At the r²SCAN+rVV10//rev-vdW-DF2 level, the reaction CH3C(CH)O* + O* → CH3C(C)O* + OH* on Mo(110) (remark: the same calculation in rev-vdW-DF2 missed its lab check) shows a reaction barrier referenced to the separately adsorbed reactants of 1.33 eV.
According to optB88-vdW//rev-vdW-DF2, TaF₅* + SiCl₃* → TaF₄* + SiCl₃F* on TaSi₂(10-12) (Si termination) (remark: the same calculation in rev-vdW-DF2 missed its lab check; further bonds break past the saddle) has a reaction barrier referenced to the separately adsorbed reactants of 0.91 eV.
At the optB88-vdW//rev-vdW-DF2 level, the reaction between adsorbed cyclo[C(C(CH₃)₂)CHCHC(CH₃)CHCH] and adsorbed O that yields adsorbed cyclo[C(C(CH₂)(CH₃))CHCHC(CH₃)CHCH] and OH on Ru(0001) (remark: the same calculation in rev-vdW-DF2 missed its lab check) shows a reaction barrier referenced to the separately adsorbed reactants of 1.57 eV.
At the optB88-vdW//rev-vdW-DF2 level, the surface reaction Ti(C₂H₅)(CH₃)Cl₂(ads) + H(ads) → Ti(CH₃)Cl₂(ads) + C₂H₆(ads) on γ-TiAl(110), Al-terminated (remark: the same calculation in rev-vdW-DF2 missed its lab check; a much lower path may exist) shows a reaction barrier referenced to the separately adsorbed reactants of 1.37 eV.
At the RPBE//rev-vdW-DF2 level, the reaction Si2H6* + Cl* → SiH3SiH2* + HCl* on Si-terminated hexagonal MoSi2(10-11) shows a reaction barrier referenced to the separately adsorbed reactants of 1.69 eV.
According to r²SCAN+rVV10//rev-vdW-DF2, CH₃CHCH* + O* -> CH₃CHC* + OH* on Co (0001) (remark: the same calculation in rev-vdW-DF2 missed its lab check) has a reaction barrier referenced to the separately adsorbed reactants of 0.98 eV.
According to optB88-vdW//rev-vdW-DF2, the reaction Rh(hfac)* + H* → Rh* + Hhfac* on Rh(111) (Hhfac: hexafluoroacetylacetone (enol), hfac: hexafluoroacetylacetonate) (remark: the same calculation in rev-vdW-DF2 missed its lab check; the saddle is only one stage's, and another may be higher; DFT didn't follow the whole path) has a reaction barrier referenced to the separately adsorbed reactants of 0.92 eV.
At the optB88-vdW//rev-vdW-DF2 level, Ti(CH₃CH(CH₂)CH₃)Br₃* + H* → TiBr₃* + CH₃CH(CH₃)CH₃* on the Al-terminated Al₃Ti(110) surface (remark: the same calculation in rev-vdW-DF2 missed its lab check) shows a reaction barrier referenced to the separately adsorbed reactants of 0.81 eV.
At the optB88-vdW//rev-vdW-DF2 level, CH₃N(C)CH₂CCH₂* + O* -> CH₃N(C)CH₂CCH* + OH* on Ni (111) (remark: the same calculation in rev-vdW-DF2 missed its lab check) shows a reaction barrier referenced to the separately adsorbed reactants of 0.93 eV.
At the RPBE//rev-vdW-DF2 level, the reaction Ir(hfac)(CO)2* + O* → Ir(hfac)(CO)* + CO2* on Ir(111) (hfac: hexafluoroacetylacetonate) shows a reaction barrier referenced to the separately adsorbed reactants of 1.55 eV.
According to optB88-vdW//rev-vdW-DF2, WCl₅* + Si* -> WCl₄* + SiCl* on W (110) (remark: the same calculation in rev-vdW-DF2 missed its lab check; a lower minimum lies just before the saddle; only an estimate, as no saddle converged) has a reaction barrier referenced to the separately adsorbed reactants of 0.76 eV.
According to optB88-vdW//rev-vdW-DF2, the surface reaction NH₂_ads + O_ads → NH_ads + OH_ads on Si-terminated NiSi₂(111) (remark: the same calculation in rev-vdW-DF2 missed its lab check) has a reaction barrier referenced to the separately adsorbed reactants of 0.32 eV.
At the rev-vdW-DF2 level, the reaction Cu(acac)* + H* → Cu* + Hacac* on Al-terminated θ-CuAl2(001) (Hacac: acetylacetone (enol), acac: acetylacetonate) (remark: this method missed its lab check; the surface itself rearranges) shows a reaction barrier referenced to the separately adsorbed reactants of 1.28 eV.
According to rev-vdW-DF2, CH₂C(CH)O* + O* -> CH₂C(C)O* + OH* on Pt (111) (remark: this method missed its lab check) has a reaction barrier referenced to the separately adsorbed reactants of 1.42 eV.
At the optB88-vdW//rev-vdW-DF2 level, NH₃* + Cl* -> NH₂* + HCl* on Cu (111) (remark: the same calculation in rev-vdW-DF2 missed its lab check; the top lies below the separated reactants or products) shows a reaction barrier referenced to the separately adsorbed reactants of 1.61 eV.
According to rev-vdW-DF2, the reaction Rh(Cp)* + H* → Rh* + CpH* on Al/Rh-terminated RhAl(110) (remark: this method missed its lab check; the saddle has no imaginary mode on a rigid slab; the saddle is only one stage's, and another may be higher; DFT didn't follow the whole path) has a reaction barrier referenced to the separately adsorbed reactants of 1.90 eV.
At the RPBE//rev-vdW-DF2 level, Al(C₂H₅)₃Br* + TaBr₄* → Al(C₂H₅)₂Br* + Ta(C₂H₅)Br₄* on Al₃Ta(110) (Al termination) (remark: the barrier may be too low, as DFT didn't follow the whole path) shows a reaction barrier referenced to the separately adsorbed reactants of 2.22 eV.
According to r²SCAN+rVV10//rev-vdW-DF2, the formation of Ir(CH₂CHCH₂)* and CH₃CHCH₂* from Ir(CH₂CHCH₂)₂* and H* on the Si-terminated (011) facet of IrSi (unit cell with b < a < c) (remark: the same calculation in rev-vdW-DF2 missed its lab check; the saddle is only one stage's, and another may be higher; DFT didn't follow the whole path) has a reaction barrier referenced to the separately adsorbed reactants of 1.41 eV.
According to optB88-vdW//rev-vdW-DF2, the elementary step NH₃* + F* → NH₂* + HF* on C49-phase TiSi₂(021) with Si termination (axis order a < c < b) (remark: the same calculation in rev-vdW-DF2 missed its lab check) has a reaction barrier referenced to the separately adsorbed reactants of 0.96 eV.
At the RPBE//rev-vdW-DF2 level, MoO₂Cl₂_ads + H_ads → MoO₂Cl_ads + HCl_ads on Mo₂N(001) (β phase, Mo/N-terminated) (remark: probably too high; only an estimate, as no saddle converged) shows a reaction barrier referenced to the separately adsorbed reactants of 2.24 eV.
At the r²SCAN+rVV10//rev-vdW-DF2 level, Al(C₂H₅)₂* + RuF₅* → Al(C₂H₅)₂F* + RuF₄* on RuAl(100) (Al termination) (remark: the same calculation in rev-vdW-DF2 missed its lab check; a lower minimum lies just before the saddle) shows a reaction barrier referenced to the separately adsorbed reactants of 0.38 eV.
At the optB88-vdW//rev-vdW-DF2 level, the reaction Rh(Me-amd)* + H* → Rh* + HMe-amd* on Si-terminated MnP-type RhSi(011) (axes b < a < c) (HMe-amd: N,N'-dimethylacetamidine, Me-amd: N,N'-dimethylacetamidinate) (remark: the same calculation in rev-vdW-DF2 missed its lab check; the saddle is only one stage's, and another may be higher; DFT didn't follow the whole path) shows a reaction barrier referenced to the separately adsorbed reactants of 0.94 eV.
At the optB88-vdW//rev-vdW-DF2 level, ScHBr₂* + H* → ScBr₂* + H₂* on Al₃Sc(111) (Al/Sc termination) (remark: the same calculation in rev-vdW-DF2 missed its lab check; the saddle is only one stage's, and another may be higher; DFT didn't follow the whole path) shows a reaction barrier referenced to the separately adsorbed reactants of 0.90 eV.
At the optB88-vdW//rev-vdW-DF2 level, the reaction MoH2Cp2* + H* → MoHCp2* + H2* on Si-terminated Mo3Si(110) (remark: the same calculation in rev-vdW-DF2 missed its lab check) shows a reaction barrier referenced to the separately adsorbed reactants of 0.22 eV.
According to RPBE//rev-vdW-DF2, the reaction Si3H8* + F* → SiH3SiH2SiH2* + HF* on Si-terminated tetragonal WSi2(112) has a reaction barrier referenced to the separately adsorbed reactants of 2.10 eV.